Calculated properties

Q: What does RPBE//rev-vdW-DF2 give for the CHCHC(C)O* + O* → CCHC(C)O* + OH* step on the (10-15) surface of Ru (remark: not checked against measurements)?
A: The reaction energy at infinite separation of the adsorbed species is -0.05 eV.

Q: What does r²SCAN+rVV10//rev-vdW-DF2 give for the reaction IrCl* + H* → Ir* + HCl* on Ir(111) (remark: this method puts whole depositions too far uphill)?
A: The reaction energy at infinite separation of the adsorbed species is 2.21 eV.